We ran r²SCAN on the (111) MnAlSi surface (P4/nmm) (remark: on (111), N next to Al, H to Al and Mn) and found that its kinetic barrier to dissociative adsorption of NH3 gas with the r2SCAN meta-GGA is 0.32 eV, its r2SCAN activation energy for dissociation of adsorbed NH3 is 1.22 eV and its DFT-r2SCAN transition-state energy for bond cleavage in NH3 is 0.32 eV. When RbCuMo2O8 (P-3) is calculated with r²SCAN, the rigidity modulus is 19 GPa and the elastic modulus (E) is 42 GPa. We ran r²SCAN on Al2V4O13 (P-1) and found that its average volume per atom is 12.5 Å^3/atom. When ZnHfZrN3 (R3m) is calculated with r²SCAN, the average volume per atom is 12.1 Å^3/atom. When Ca2Ag4Sn3GeCl16 (P1) is calculated with r2SCAN+rVV10, the formation energy from the elements is -1.33 eV/atom. We ran r²SCAN on CuNiTe2 (P3m1) and found that its crystal density is 6.68 g/cm^3, its cohesion energy is 3.37 eV/atom and its Fermi-level density of states is 0.693 per eV per atom. We ran r2SCAN+U+rVV10 on MoSiO2(PO4) (P21/c) and found that its formation energy from the elements is -2.53 eV/atom. We ran r²SCAN on the (001) WSi2P4 surface (P21/m) and found that its work function Φ is 5.23 eV. When In7AlS8 (Pm) is calculated with r2SCAN+rVV10, the formation energy from the elements is -0.74 eV/atom. We ran HSE06+D3 on Bi3InSe6 (R3m) and found that its magnetic moment per atom is 0.00 μB per atom. When Cu2ZnSiS4 (P21/m) is calculated with r2SCAN+rVV10, the calculated energy gap is 1.58 eV. When Cu2ZnSiS4 (α) is measured, the band gap is 3.0 eV (approximate value). When NaLiSr4Co16Al12Si4 (P4mm) is calculated with r²SCAN, the site magnetic moment (max.) is 0.65 Bohr magnetons, the volume magnetization μ0M is 0.00 T and the absolute value of the spin polarization at EF is 1 %. When a neutral Al monovacancy (VAl) in Ta2AlC MAX phase (Al-rich growth conditions) is calculated with r²SCAN, the energy of formation is 2.95 eV. When RbCu16Hg7Ge7PS32 (P-42m) is calculated with r2SCANh, the crystal density is 5.27 g/cm^3 and the energy above the convex hull of competing phases is 34 meV per atom. When an interstitial H atom (H_i) in Ta4SbAs3 (Pmm2) is calculated with r2SCAN+rVV10, the Δμ_tot of the cell upon incorporation of a single H atom is 0.00 Bohr magnetons. When KAg23GdAl7F48 (P1) is calculated with r²SCAN, the crystal density is 5.88 g/cm^3, the energy above the convex hull of competing phases is 16 meV per atom and the cohesion energy is 4.05 eV/atom. We ran a learned potential, on a structure that the potential relaxed and DFT didn't on Na2ZnTeO5 (C2/c) and found that its equilibrium volume V0 from ML force field relaxation only (no DFT relaxation) is 12.02 Å^3/atom, its formation energy from a machine-learning potential on its own relaxed structure without DFT relaxation is -1.579 eV/atom and its machine-learned force field energy above the hull of competing phases (MLFF-optimised geometry, not optimised by DFT) is 99 meV per atom. We ran r²SCAN on an interstitial H atom (H_i) in Co7Ga (Fm-3m) and found that its binding energy for single-H insertion is -0.19 eV, its partial atomic volume of a single added H atom is 1.9 Å3, its Δμ_tot of the cell upon incorporation of a single H atom is -0.29 Bohr magnetons and its total moment difference M_tot(host) − M_tot(host + one H atom) is 0.29 Bohr magnetons. We ran r²SCAN on Gd8Si4O19 (P21) and found that its calculated energy gap is 2.49 eV. When the (001) surface of Zr6GeSi (Amm2) is calculated with r²SCAN, the specific surface energy is 1.63 J m-2. We ran HSE06+D3 on CsInBr3 (P21/c) and found that its formation energy from the elements is -1.37 eV/atom. When Ca16AuTi15O48 (P-1) is calculated with r2SCANh, the crystal density is 4.33 g/cm^3 and the energy above the convex hull of competing phases is 23 meV per atom. When Ni2GeO4 (Fd-3m) is calculated with r2SCAN+U+rVV10, the site magnetic moment (max.) is 1.70 Bohr magnetons, the volume magnetization μ0M is 0.00 T and the energy of the lowest non-ferromagnetic order relative to the ferromagnetic state is -3 meV per magnetic atom. As measured, it has an ordered moment of 2.2 μB (spinel, for Ni, neutron diffraction). We ran r²SCAN on tetragonal LiInO2 and found that its rigidity modulus is 61 GPa and its elastic modulus (E) is 155 GPa.